NaInSeTe (R3m) | r2SCAN meta-GGA | average electron effective mass: 0.15 mₑ
Cd3Mn2SeTe4 (I-4m2) | r²SCAN+rVV10 (remark: not the ground state; doubtful) | average electron effective mass: 0.09 mₑ
BaH4O2BrCl (Cm) | DFT (PBEsol) | average electron effective mass: 0.50 mₑ
Al2GaBAs4 (Pmm2) | r2SCAN meta-GGA | average electron effective mass: 0.21 mₑ
Ca3S2Se (P-3m1) | HLE16 | average electron effective mass: 0.59 mₑ
ordered Ge0.125Si0.875C (P-4m2) | GFN1-xTB (tight binding) | average electron effective mass: 0.42 mₑ
AlSiSe (R-3m) | TASK | average electron effective mass: 0.62 mₑ
Rb3K3Te2SSe3 (R3) | r²SCAN+D3(BJ)-ATM | average electron effective mass: 0.35 mₑ
ZrOHI (R-3m) | r²SCAN+rVV10 | average electron effective mass: 1.15 mₑ
ordered AlAs0.75Sb0.25 (Pmm2) | MS1 | average electron effective mass: 0.26 mₑ
sodium calcium lutetium fluoride (NaCaLuF6) (P3) | DFT-LDA | average electron effective mass: 0.54 mₑ
Li2PbGeS3Se (Cm) | TASK | average electron effective mass: 0.46 mₑ
LiScSSe (P3m1) | DFT (PBEsol) | average electron effective mass: 0.98 mₑ
ordered Al0.5In0.5P0.25As0.25Sb0.5 (Fmm2) | DFT-LDA (remark: doubtful: the gap is so narrow that the bands may be inverted) | average electron effective mass: 0.13 mₑ
ordered SiS0.5Te1.5 (Cm) | r2SCAN meta-GGA | average electron effective mass: 0.54 mₑ
ordered Rb0.5K1.5NaSb (P3m1) | r2SCAN meta-GGA | average electron effective mass: 0.16 mₑ